First-principles data

At the r²SCAN level, the (100) surface of InAlO3 (Pnma) (5.2 Å film) shows an electron affinity of 4.54 eV.